Computed values

solid CH3BCl5NSi (SMILES CN(B(Cl)Cl)[Si](Cl)(Cl)Cl), molecular crystal, space group P21/m, Z = 2 in the primitive cell | rev-vdW-DF2 (remark: this method missed its lab check on differences between like compounds; probably too high, as the crystal has no thermal expansion or disorder) | sublimation entropy at 298 K and 1 bar 196 J/(mol K)
reaction Ir(acac)3* + H* → Ir(acac)2* + Hacac* on Al/Ir-terminated IrAl(110), Hacac: acetylacetone (enol), acac: acetylacetonate | RPBE//rev-vdW-DF2 (remark: this method puts whole depositions too far uphill) | reaction energy (each species adsorbed separately) -0.42 eV
α-cristobalite SiO2(101) with 4.9 single silanols per nm², reaction O-H* + TiI4 → O-TiI3* + HI (first ligand exchange), 1.63 nm² cell | HSE06-D3(BJ)//r2SCAN+rVV10 with a ωB97M-V cluster correction (remark: r2SCAN+rVV10 missed its lab check on barriers) | activation barrier (from the adsorbed state) 0.78 eV | transition-state energy (relative to the separated reactants) -0.21 eV | reverse barrier (from the adsorbed products) 0.93 eV | overall barrier (largest rise from any state to a later one, desorption included) 0.78 eV
isolated W adatom on Pt(111) | RPBE (remark: the same calculation in r2SCAN+rVV10 missed its lab check on metal adatoms) | adsorption energy from the free atom (negative if bound) -5.894 eV
rutile TiO2/ZrO2 (110) superlattice, P-1 phase, 2/1 cation-layer periodicity, no external stress, ideal rutile frame with a ≤ b | DFT (LDA) (remark: the same calculation in PBEsol on the r2SCAN+rVV10 structure missed its lab check; the rutile cell can't hold a distortion that may lower it) | optical permittivity along a 6.01 | optical permittivity along b 5.97 | optical permittivity along c 7.07
reaction MoOCl4(g) + 5 SiH3N(CH3)2(g) → MoSi2(s) + 5 CH3NCH2(g) + 2 SiCl2(g) + SiO(g) + 10 H2(g) | RPBE//rev-vdW-DF2 (remark: this method missed its lab check, putting depositions too far uphill) | electronic reaction energy 6.42 eV | reaction free energy with each gas at 1 bar (200 °C) -2.22 eV | reaction free energy with each gas at 1 bar (300 °C) -3.75 eV | reaction free energy with each gas at 1 bar (400 °C) -5.29 eV
one silicon atom incorporated on the ruthenium sublattice of RuAl at 1.3 Å below the aluminum-terminated (100) face | rev-vdW-DF2 | height of Si above the clean surface's top atoms -1.64 Å | displacement of Si from the lattice site 0.39 Å | distance from Si to the nearest Ru 2.49 Å | distance from Si to the nearest Al 2.59 Å | Bader charge of Si -0.80 e | largest displacement of a host atom 0.17 Å
monoclinic ZrO2, vacant O site, -1 charge state, spin-1/2, at the O site with 4 Zr neighbors at an average distance of 2.21 Å, near-C1 symmetry | PBEsol on HSE06 geometries | net spin on all the O atoms 0.28 electrons | net spin on all the Zr atoms 0.72 electrons
pair of neutral Rb and Cs atoms in vacuum, collision treated classically, repulsive wall only, lowest state found, as a function of relative translational energy | scalar-relativistic CCSD(T) (remark: not checked against measurements) | momentum-transfer cross section (at 100 eV) 6.31 Å² | momentum-transfer cross section (at 300 eV) 3.67 Å² | momentum-transfer cross section (at 1000 eV) 1.91 Å² | momentum-transfer cross section (at 3000 eV) 0.999 Å²
B-Ta2O5 (C2/c), interstitial Zn | DFT (r2SCAN) | Bader charge of the Zn atom (defect charge +2) 1.37 e
AlN (P6_3mc), iron on the aluminum sublattice at a threading edge dislocation with b = 1/3⟨11-20⟩, Burgers vector 1/3⟨11-20⟩, line along [0001], glide plane (1-100), core structure: 4 ring, one defect per 10.0 Å of line | DFT (r2SCAN) (remark: this method missed its lab check in Si; the clean core has a lower form, which was corrected for; the core shifts or is rebuilt, so it depends on the defects' spacing) | binding energy to the dislocation (positive if they attract, Fermi level at mid-gap, charge -1 at the core and 0 in the bulk) 1.26 eV | binding energy to the dislocation (positive if they attract, charge +1) 1.31 eV | binding energy to the dislocation (positive if they attract, charge 0) 0.79 eV | binding energy to the dislocation (positive if they attract, charge -1) 1.90 eV
InAs (F-43m), gallium on an indium site at an antiphase domain boundary lying on (110), with an in-plane translation away from the ideal structure, q = 0 | HSE06 on r2SCAN geometries (remark: not checked against measurements; the reference site may not be converged) | segregation energy (on the site nearest the fault plane, negative if bound) -0.058 eV
aqueous cleavage of the Si-N bond of Si(NH2)2(OH)-NHSiH3 (a cluster model of silicon nitride) by H2O2 (keeping its O-O bond), 3 extra explicit H2O, [etchant] = 1 M, associative pathway | PBE0-D3(BJ)/SMD//B3LYP-D4 (remark: this method missed its lab check) | Gibbs energy of the reactant complex relative to the separated reactants (25 °C) 2.7 kJ/mol | Gibbs energy of the first transition state relative to the separated reactants (Si-O forms, 25 °C) 59.3 kJ/mol | Gibbs energy of the first intermediate relative to the separated reactants (adduct, 25 °C) -5.6 kJ/mol | Gibbs energy of the second intermediate relative to the separated reactants (adduct, 25 °C) 20.3 kJ/mol | Gibbs energy of the third transition state relative to the separated reactants (H transfer, 25 °C) 33.8 kJ/mol | Gibbs energy of the third intermediate relative to the separated reactants (adduct, 25 °C) 21.3 kJ/mol
otherwise H-terminated 4H-SiC(000-1) with bilayer steps, reaction H2(g) + Cl* → H* + HCl(g) (exchange with a surface group; the two bonds swap partners) at a surface Si atom at a step's edge, co-adsorbed H on an adjacent Si, slab supercell with 2.62 nm² surface area per side | ωB97M-V//r2SCAN+rVV10 with a CCSD(T) cluster correction (remark: not checked against measurements) | activation barrier (from the adsorbed state) 2.84 eV | transition-state energy (relative to the separated reactants) 2.79 eV | reverse barrier (from the adsorbed products) 2.05 eV
clean W(110), C atom (bonded to 3 H and C; one of 2 alike) of intact adsorbed tricarbonyl(2,3-dimethylbutadiene)ruthenium, adsorbate coverage of 0.88 per nm² | r2SCAN ΔSCF on r2SCAN+rVV10 geometries (remark: not checked against measurements; at best metastable, as a reacted form is lower; a charge-transfer final state, so the main line may lie higher) | core-level C 1s binding-energy shift (relative to C bonded to 3 H and C in gaseous Ru(dmbd)(CO)3, after adding the adsorbate-free surface's work function) -0.96 eV | final-state (screening) part of the C 1s shift (relative to C bonded to 3 H and C in gaseous Ru(dmbd)(CO)3, after adding the adsorbate-free surface's work function) -1.49 eV
the reaction H2* → 2 H* on Ru(0001) precovered with 1.9 dmbd per nm², 1.59 nm² cell, dmbd: 2,3-dimethylbutadiene | optB88-vdW//rev-vdW-DF2 (remark: the same calculation in rev-vdW-DF2 missed its lab check on clean surfaces' barriers; the clean surface's cell may differ in width) | energy of the transition state less that on the clean surface, both relative to the gas 0.10 eV